| compound | space group | case | theory | remark | equilibrium Ea for P-vacancy-assisted diffusion from the ground-state site, Mo-rich [eV] | equilibrium activation energy Q for diffusion via P vacancies in the P-rich limit, measured from its lowest-energy site [eV] |
|---|---|---|---|---|---|---|
| MoP | P-6m2 | dissolved Zn, rich limits set by the pure elements or spontaneous vacancies, ignoring other compounds | optB86b-vdW on r2SCAN geometries | the same calculation in r2SCAN missed its lab check | 3.69 | 5.76 |